{"formula": "aqueous [Pt(NH2OH)(H2O)3]²⁺", "case": "square planar, singlet, ligand bound by 1 amine N, protonated at O on N; ligand, in any protonation state: hydroxylamine", "xc": "ωB97M-V/SMD//B3LYP-D4 with no outer waters", "ligand amine N–Pt Wiberg bond order": 0.53, "smallest Wiberg bond order among the Pt–OH2 bonds": 0.30, "highest WBI among the Pt–H2O bonds": 0.37}